Task: estimate the r²SCAN result for the (11-20) surface of ordered In₀.₂Ga₀.₆Al₀.₂P (R3m) (t_film = 3.9 Å).
Answer: electron affinity 3.64 eV

Task: estimate the PBEsol result for the (100) surface of Al₃P₂As (I-4m2) (t_film = 9.9 Å).
Answer: electron affinity 4.70 eV

Q: What does MS2 give for the (010) surface of MnLi₂O₂F (Cc) (t_film = 13.1 Å)?
A: The electron affinity is 3.43 eV.

Q: What does r2SCAN+D3(BJ) give for a 2D sheet of BiSbSTe₂ (R3m) (2 ML) (remark: doubtful)?
A: The electron affinity is 5.39 eV.